Calculated properties

SnGa$_{2}$Rh$_{2}$ [P$\bar{3}$m1]
functional: PBEsol
DOS near E$_{F}$ (about ±0.2 eV): 0.543 states/eV per atom
G$_{VRH}$: 38.57 GPa
Hill Young's modulus E$_{H}$: 105.8 GPa
elastic tensor component C$_{11}$: 194.6 GPa
elastic tensor component C$_{12}$: 86.72 GPa
elastic tensor component C$_{13}$: 106.0 GPa

PdRh$_{2}$Ir$_{4}$Cr [P$\bar{4}$m2]
functional: PET-OMat-S (machine-learned potential)
elastic tensor component C$_{44}$: 187.7 GPa
isotropic Poisson ratio (VRH): 0.254
longitudinal wave velocity of the polycrystalline aggregate: 5.406 km s⁻¹
shear sound speed (polycrystalline): 3.103 km s⁻¹
elastic Debye temperature θ$_{D}$: 424.8 K